First-principles data

According to HSE06, ScPtAgIn in No. 216 has a volume of 18.3 Å³ per atom.